We ran r2SCAN on Pd15AgBi4 (P4/mmm) and found that its ε1 at 633 nm is -9.1 and its imaginary part of the dielectric function at 633 nm is 37.

When Ba2H2BrCl (P4mm) is calculated with r2SCAN, the electron effective mass mn* (density of states) is 0.56 m_0, the effective density of states for electrons at T = 300 K is 1.1e+19 cm^-3, the ΔE to next CB is 1.02 eV, the mh is 1.5 m_0, the m*_DOS,h is 2.2 m_0 and the Nv at 300 K is 8.5e+19 cm^-3.